Computed values

Ti$_3$Ni$_2$Ga (#123), in the Sc$_3$Ni$_2$Ga lattice by HSE → total magnetic moment per atom 0.64 μB/atom